Computed values

With r2SCAN+rVV10//rev-vdW-DF2, we obtain for the surface reaction CH3C(CH)CHC(CH2)CH2* + O* ⟶ CH3C(C)CHC(CH2)CH2* + OH* on the Ru(10-15) slab (remark: not checked against measurements) a reaction energy for separately adsorbed reactants and products of -0.36 eV.
Calculations on the reaction MoH((CH3)3CN)2Cl* + H* → Mo((CH3)3CN)2Cl* + H2* on Mo(110) with optB88-vdW//rev-vdW-DF2 (remark: this method puts whole depositions too far uphill; a ligand is bound by another atom than usual) yield a reaction energy for separately adsorbed reactants and products of 1.32 eV.
With ωB97M-V//r2SCAN+rVV10, we obtain for the reaction O-H* + Ru(tmm)(CO)3 → O-Ru(CO)3(tmm·H)* (Ru(tmm)(CO)3 = tricarbonyl(trimethylenemethane)ruthenium) at a full inhibitor layer of butanoic acid (bound by nPrCOOH + OH* → C4H7O2* + H2O; 3.4 per nm²), less one molecule per cell, on amorphous SiO2 with 4.1 OH/nm² (supercell area of 1.45 nm²) (remark: not checked against measurements; one patch of a glass that a learned potential made; the slab has a lower form) a ΔE, separated reactants → adsorbed products of -0.91 eV.